| Formula | Symmetry | System | measured | Theory | Remark | Result |
|---|---|---|---|---|---|---|
| RhTi2 | I4/mmm | evaluated at temperature T = 300 K | - | r²SCAN | metallic, and in good metals electrons carry most of the heat; the lattice part leaves out scattering by electrons, so may be too high | electronic thermal conductivity from the Wiedemann–Franz law at 300 K 75 W m⁻¹ K⁻¹; lattice thermal conductivity 28 W m⁻¹ K⁻¹; lattice contribution to thermal conductivity in the isotopically pure limit 31 W m⁻¹ K⁻¹; κL at 100 nm grain size 19 W m⁻¹ K⁻¹; thermal diffusivity of the lattice 11 mm²/s; isochoric heat capacity per unit volume 2.49 MJ/(m³ K); Cv-weighted anharmonic phonon linewidth as % of frequency 0.30 |
| 4H hexagonal Ag | - | evaluated at temperature T = 300 K | Ag (Fm-3m): thermal conductivity 429 W/(m K) (bulk) | r²SCAN | metallic, and in good metals electrons carry most of the heat; the lattice part leaves out scattering by electrons, so may be too high | electronic thermal conductivity from the Wiedemann–Franz law at 300 K 380 W m⁻¹ K⁻¹; lattice thermal conductivity 3.0 W m⁻¹ K⁻¹; lattice contribution to thermal conductivity in the isotopically pure limit 3.0 W m⁻¹ K⁻¹; κL at 100 nm grain size 2.7 W m⁻¹ K⁻¹; thermal diffusivity of the lattice 1.3 mm²/s; isochoric heat capacity per unit volume 2.34 MJ/(m³ K); Cv-weighted anharmonic phonon linewidth as % of frequency 3.5 |
| D0a Ni3Mo | - | evaluated at temperature T = 300 K | - | r²SCAN | metallic, and in good metals electrons carry most of the heat; the lattice part leaves out scattering by electrons, so may be too high | electronic thermal conductivity from the Wiedemann–Franz law at 300 K 34 W m⁻¹ K⁻¹; lattice thermal conductivity 18 W m⁻¹ K⁻¹; lattice contribution to thermal conductivity in the isotopically pure limit 20 W m⁻¹ K⁻¹; κL at 100 nm grain size 14 W m⁻¹ K⁻¹; thermal diffusivity of the lattice 5.3 mm²/s; isochoric heat capacity per unit volume 3.31 MJ/(m³ K); Cv-weighted anharmonic phonon linewidth as % of frequency 0.57 |
| In2Pt | Fm-3m | evaluated at temperature T = 300 K | - | r²SCAN | metallic, and in good metals electrons carry most of the heat; the lattice part leaves out scattering by electrons, so may be too high | electronic thermal conductivity from the Wiedemann–Franz law at 300 K 130 W m⁻¹ K⁻¹; lattice thermal conductivity 5.4 W m⁻¹ K⁻¹; lattice contribution to thermal conductivity in the isotopically pure limit 5.4 W m⁻¹ K⁻¹; κL at 100 nm grain size 3.5 W m⁻¹ K⁻¹; thermal diffusivity of the lattice 2.9 mm²/s; isochoric heat capacity per unit volume 1.84 MJ/(m³ K); Cv-weighted anharmonic phonon linewidth as % of frequency 1.7 |
| Cu3Ni | Pm-3m | evaluated at temperature T = 300 K | - | r²SCAN | metallic, and in good metals electrons carry most of the heat; the lattice part leaves out scattering by electrons, so may be too high | electronic thermal conductivity from the Wiedemann–Franz law at 300 K 240 W m⁻¹ K⁻¹; lattice thermal conductivity 18 W m⁻¹ K⁻¹; lattice contribution to thermal conductivity in the isotopically pure limit 18 W m⁻¹ K⁻¹; κL at 100 nm grain size 15 W m⁻¹ K⁻¹; thermal diffusivity of the lattice 5.1 mm²/s; isochoric heat capacity per unit volume 3.47 MJ/(m³ K); Cv-weighted anharmonic phonon linewidth as % of frequency 1.3 |
| Ti8C5 | R-3m | at 300 K | - | r²SCAN | metallic, and in good metals electrons carry most of the heat; the lattice part leaves out scattering by electrons, so may be too high | electronic thermal conductivity from the Wiedemann–Franz law at 300 K 17 W m⁻¹ K⁻¹; lattice thermal conductivity 42 W m⁻¹ K⁻¹; lattice contribution to thermal conductivity in the isotopically pure limit 45 W m⁻¹ K⁻¹; κL at 100 nm grain size 18 W m⁻¹ K⁻¹; thermal diffusivity of the lattice 17 mm²/s; isochoric heat capacity per unit volume 2.46 MJ/(m³ K); Cv-weighted anharmonic phonon linewidth as % of frequency 0.44 |
| Y5Si3 | P63/mcm | at 300 K | - | r²SCAN | metallic, and in good metals electrons carry most of the heat; the lattice part leaves out scattering by electrons, so may be too high | electronic thermal conductivity from the Wiedemann–Franz law at 300 K 5.5 W m⁻¹ K⁻¹; lattice thermal conductivity 4.0 W m⁻¹ K⁻¹; lattice contribution to thermal conductivity in the isotopically pure limit 4.0 W m⁻¹ K⁻¹; κL at 100 nm grain size 2.3 W m⁻¹ K⁻¹; thermal diffusivity of the lattice 2.5 mm²/s; isochoric heat capacity per unit volume 1.57 MJ/(m³ K); Cv-weighted anharmonic phonon linewidth as % of frequency 1.7 |
| FeB-type ZrGe | - | evaluated at temperature T = 300 K | - | r²SCAN | metallic, and in good metals electrons carry most of the heat; the lattice part leaves out scattering by electrons, so may be too high | electronic thermal conductivity from the Wiedemann–Franz law at 300 K 27 W m⁻¹ K⁻¹; lattice thermal conductivity 18 W m⁻¹ K⁻¹; lattice contribution to thermal conductivity in the isotopically pure limit 20 W m⁻¹ K⁻¹; κL at 100 nm grain size 12 W m⁻¹ K⁻¹; thermal diffusivity of the lattice 8.6 mm²/s; isochoric heat capacity per unit volume 2.07 MJ/(m³ K); Cv-weighted anharmonic phonon linewidth as % of frequency 0.44 |
| GaTi3C2 MAX phase | - | evaluated at temperature T = 300 K | - | r²SCAN | metallic, and in good metals electrons carry most of the heat; the lattice part leaves out scattering by electrons, so may be too high | electronic thermal conductivity from the Wiedemann–Franz law at 300 K 38 W m⁻¹ K⁻¹; a-axis lattice thermal conductivity 20 W m⁻¹ K⁻¹; κph ∥ b 20 W m⁻¹ K⁻¹; κL along c 11 W m⁻¹ K⁻¹ |
| HfGe2 | Cmcm | evaluated at temperature T = 300 K | - | r²SCAN | metallic, and in good metals electrons carry most of the heat; the lattice part leaves out scattering by electrons, so may be too high | electronic thermal conductivity from the Wiedemann–Franz law at 300 K 28 W m⁻¹ K⁻¹; lattice thermal conductivity 12 W m⁻¹ K⁻¹; lattice contribution to thermal conductivity in the isotopically pure limit 13 W m⁻¹ K⁻¹; κL at 100 nm grain size 8.4 W m⁻¹ K⁻¹; thermal diffusivity of the lattice 5.5 mm²/s; isochoric heat capacity per unit volume 2.21 MJ/(m³ K); Cv-weighted anharmonic phonon linewidth as % of frequency 0.71 |
| TiNiSi-type CoMnSi | - | evaluated at temperature T = 300 K | - | r²SCAN | metallic, and in good metals electrons carry most of the heat; the lattice part leaves out scattering by electrons, so may be too high | PBEsol Wiedemann-Franz electronic thermal conductivity κel at 300 K 13 W m⁻¹ K⁻¹; lattice thermal conductivity 13 W m⁻¹ K⁻¹; lattice contribution to thermal conductivity in the isotopically pure limit 13 W m⁻¹ K⁻¹; κL at 100 nm grain size 8.6 W m⁻¹ K⁻¹; thermal diffusivity of the lattice 4.4 mm²/s; isochoric heat capacity per unit volume 2.99 MJ/(m³ K); Cv-weighted anharmonic phonon linewidth as % of frequency 0.79 |
| Ni3CoSi8 | Pm-3m | evaluated at temperature T = 300 K | - | r²SCAN | metallic, and in good metals electrons carry most of the heat; the lattice part leaves out scattering by electrons, so may be too high | electronic thermal conductivity from the Wiedemann–Franz law at 300 K 93 W m⁻¹ K⁻¹; lattice thermal conductivity 36 W m⁻¹ K⁻¹; lattice contribution to thermal conductivity in the isotopically pure limit 38 W m⁻¹ K⁻¹; κL at 100 nm grain size 23 W m⁻¹ K⁻¹; thermal diffusivity of the lattice 13 mm²/s; isochoric heat capacity per unit volume 2.72 MJ/(m³ K); Cv-weighted anharmonic phonon linewidth as % of frequency 0.42 |